Calculated properties

Nd2MnRhO6 in P21/c was studied in r2SCAN, where its lowest optical vibration at Γ equals 93 cm⁻¹. Within r2SCAN+rVV10, sulvanite-type Cu3Te4V in P-43m, cubic is found to have a lowest optical vibration at Γ of 64 cm⁻¹ and a highest vibration at Γ, with the longitudinal shift of 295 cm⁻¹. Cl7Cs3Mg2 in I4/mmm, tetragonal was studied in r2SCAN+rVV10, where its lowest optical vibration at Γ equals 36 cm⁻¹ and its highest vibration at Γ, with the longitudinal shift equals 313 cm⁻¹. Within r2SCAN+rVV10, hexagonal Bi2Ge2Te5 in P-3m1, trigonal is found to have a lowest optical vibration at Γ of -53 cm⁻¹ and a highest vibration at Γ, with the longitudinal shift of 159 cm⁻¹. CoSe3Y4 in Pm-3m, cubic was studied in r2SCAN, where its lowest optical vibration at Γ equals -31 cm⁻¹ and its highest vibration at Γ, without the longitudinal shift equals 208 cm⁻¹. Within r2SCAN+rVV10, stibioclaudetite (AsO3Sb) in P21/c, monoclinic is found to have a lowest optical vibration at Γ of 37 cm⁻¹, a highest vibration at Γ, with the longitudinal shift of 811 cm⁻¹ and a static permittivity across the layers of 9.75. Within r2SCAN+D4, Mo2O11Ta2 in R-3m, rhombohedral is found to have a lowest optical vibration at Γ of -16 cm⁻¹ and a highest vibration at Γ, with the longitudinal shift of 1060 cm⁻¹. Within r2SCAN, Al3CHf5 in P63/mcm, hexagonal is found to have a lowest optical vibration at Γ of -23 cm⁻¹ and a highest vibration at Γ, without the longitudinal shift of 676 cm⁻¹. Within r2SCAN, CNb2 in P-3m1, trigonal is found to have a lowest optical vibration at Γ of 158 cm⁻¹ and a highest vibration at Γ, without the longitudinal shift of 614 cm⁻¹.